Computed values

bare β-Si3N4 (0001) surface, surface N atom (bonded to 2 Si, and to O of the adsorbate; 0.2 Å below the adsorbate-free surface's top heavy atom) beside reacted O3 (split into O (on Si) and O2 (on N and Si)), coverage 0.67 per nm² / r2SCAN+rVV10 (remark: the surface is metastable, as it has a lower form; other products may be lower) / shortest bond length N-Si 1.70 Å / longest bond length N-Si 1.81 Å / bond length N-O (to the adsorbate) 1.39 Å